DFT (r2SCAN) run on Co₃Si (No. 194) finished: computed band gap = 0.00 eV [experiment: Co3Si (phase not stated): band gap = 0 eV (metallic, no gap)]